compound & space group & case & theory & result & expt. \\
\hline
Hf$_3$ZrTi$_2$N$_6$ & P$\bar{1}$, triclinic & +1.6% biaxial strain in the (001) plane & r2SCAN meta-GGA & lattice constant a 3.203 Å; lattice constant b 5.533 Å; lattice constant c 8.258 Å; density 9.906 g/cm³; mean distance to the nearest neighbour 2.212 Å; shortest distance from N to its first shell of neighbours 2.181 Å & - \\
Cr$_2$CoGa & Fm$\bar{3}$m, cubic & at 1.5 GPa & GGA-PBE & lattice constant a 5.891 Å; density 7.559 g/cm³; mean distance to the nearest neighbour 2.551 Å; shortest distance from Co to its first shell of neighbours 2.551 Å; longest distance from Co to its first shell of neighbours 2.551 Å; change in volume -0.953 % & - \\
HfGeW₂O₁₀ & Pmm2 & - & GGA-PBEsol & lattice constant a 3.735 Å; lattice constant b 7.373 Å; lattice constant c 6.373 Å; density 7.369 g/cm³; mean distance to the nearest neighbour 1.849 Å & - \\
TaMoNi$_6$ & P$\bar{6}$m2, hexagonal & at 2.5 GPa & GGA-PBEsol & lattice constant a 5.029 Å; lattice constant c 4.223 Å; density 11.29 g/cm³; mean distance to the nearest neighbour 2.489 Å; mean distance from the Ta site to its 12 nearest neighbours 2.549 Å & - \\
MgSnH3 & Cmcm & at 6 GPa & GGA-PBEsol & lattice constant a 3.741 Å; lattice constant b 12.07 Å; lattice constant c 4.717 Å; density 4.554 g/cm³; mean distance to the nearest neighbour 1.974 Å; shortest distance from Sn to its first shell of neighbours 2.170 Å & - \\
KBiHf$_2$O$_6$ & Amm2, orthorhombic & at 10 GPa & GGA-PBEsol & lattice constant a 8.095 Å; lattice constant b 5.653 Å; lattice constant c 5.737 Å; density 8.868 g/cm³; mean distance to the nearest neighbour 2.099 Å; shortest distance from Hf to its first shell of neighbours 1.981 Å & - \\
Mn$_3$S$_4$ & Fd$\bar{3}$m, cubic & +1.2% biaxial strain in the (111) plane & GGA-PBE & lattice constant a 10.04 Å; density 3.853 g/cm³; mean distance to the nearest neighbour 2.352 Å; shortest distance from S to its first shell of neighbours 2.317 Å; longest distance from S to its first shell of neighbours 2.431 Å & - \\
GeSi$_5$N$_8$ & I$\bar{4}$, tetragonal & - & r2SCAN meta-GGA & lattice constant a 6.489 Å; lattice constant c 6.532 Å; density 3.925 g/cm³; mean distance to the nearest neighbour 1.746 Å; shortest distance from N to its first shell of neighbours 1.728 Å; longest distance from N to its first shell of neighbours 1.831 Å & - \\
Cs$_3$NiFeO$_4$ & Cmcm, orthorhombic & - & PBE+U & lattice constant a 6.552 Å; lattice constant b 10.52 Å; lattice constant c 11.34 Å & - \\
Sn2Si2CGe3 & Pm & - & r2SCAN meta-GGA & lattice constant a 5.568 Å; lattice constant b 3.922 Å; lattice constant c 7.842 Å; density 5.076 g/cm³; mean distance to the nearest neighbour 2.225 Å; β of the conventional cell 90.28 ° & - \\
Pb₂Fe₉Dy & P4/mbm & - & GGA-PBE & lattice constant a 8.383 Å; lattice constant c 5.175 Å & - \\
Hf$_3$Zn & Pmm2, orthorhombic & - & GGA-PBEsol & lattice constant a 3.031 Å; lattice constant b 4.966 Å; lattice constant c 5.225 Å; density 12.69 g/cm³; mean distance to the nearest neighbour 2.965 Å & - \\
Sr$_2$MgTeO$_6$ & C2/m, monoclinic & - & GGA-PBEsol & lattice constant a 9.686 Å; lattice constant b 5.591 Å; lattice constant c 5.637 Å; density 5.652 g/cm³; mean distance to the nearest neighbour 2.064 Å; β of the conventional cell 125.4 ° & - \\
Pt2PdNiGe4 & Pm & at 3 GPa & GGA-PBE & lattice constant a 5.657 Å; lattice constant b 3.633 Å; lattice constant c 6.110 Å; density 11.19 g/cm³; mean distance to the nearest neighbour 2.456 Å; shortest distance from Ge to its first shell of neighbours 2.427 Å & - \\
Ag$_5$NiSn$_2$ & Pmmn, orthorhombic & - & GGA-PBEsol & lattice constant a 4.651 Å; lattice constant b 5.746 Å; lattice constant c 10.27 Å; density 10.11 g/cm³; mean distance to the nearest neighbour 2.808 Å; shortest distance from Ag to its first shell of neighbours 2.791 Å & - \\
ordered Al₀.₅In₀.₅GaO₃ & P-3m1 & (0001) plane strained biaxially by -1% & GGA-PBEsol & lattice constant a 3.179 Å; lattice constant c 12.07 Å; density 5.930 g/cm³; mean distance to the nearest neighbour 1.956 Å; shortest distance from Ga to its first shell of neighbours 1.836 Å; longest distance from Ga to its first shell of neighbours 2.004 Å & - \\
V$_4$Ni$_4$Si$_5$P$_2$ & I4/mmm, tetragonal & - & GGA-PBE & lattice constant a 12.28 Å; lattice constant c 4.873 Å & - \\
TiHf$_2$C$_2$N & I4mm, tetragonal & -4.5% uniaxial strain along [110] & GGA-PBEsol & lattice constant a 3.107 Å; lattice constant c 13.60 Å; density 11.22 g/cm³; mean distance to the nearest neighbour 2.137 Å; shortest distance from N to its first shell of neighbours 2.137 Å; longest distance from N to its first shell of neighbours 2.352 Å & - \\
TmCr$_4$Al$_8$ & I4/mmm, tetragonal & - & GGA-PBE & lattice constant a 8.900 Å; lattice constant c 5.049 Å & - \\
CsGeCl$_3$ (cesium germanium chloride) & R3m, rhombohedral & - & GGA-PBEsol & lattice constant a 7.451 Å; lattice constant c 9.194 Å; density 3.515 g/cm³; mean distance to the nearest neighbour 2.688 Å & CsGeCl3 (hexagonal): density 3.15 g/cm³ (298 K) \\
Cs2LaTa2O8 & P4/mmm & - & GGA-PBE & lattice constant a 3.916 Å; lattice constant c 15.40 Å; density 6.289 g/cm³; mean distance to the nearest neighbour 2.314 Å & - \\
PdNiGeSi & Pmn21 & +0.8% biaxial strain in the (001) plane & GGA-PBEsol & lattice constant a 3.474 Å; lattice constant b 5.500 Å; lattice constant c 5.865 Å; density 7.879 g/cm³; mean distance to the nearest neighbour 2.367 Å; shortest distance from Ge to its first shell of neighbours 2.404 Å & - \\
Na2NiF4 & Pbam & - & PBE+U & lattice constant a 5.614 Å; lattice constant b 9.744 Å; lattice constant c 3.164 Å & - \\
Fe$_5$Co$_3$Pt$_2$ & P4/mmm, tetragonal & -2% biaxial strain in the (001) plane & GGA-PBEsol & lattice constant a 2.675 Å; lattice constant c 16.48 Å; density 11.91 g/cm³; mean distance to the nearest neighbour 2.482 Å; shortest distance from Fe to its first shell of neighbours 2.378 Å; longest distance from Fe to its first shell of neighbours 3.017 Å & - \\